First-principles data

compound; symmetry; theory; enthalpy of formation [eV per atom]
Hf2SnS5Se; Cm; rev-vdW-DF2; -1.2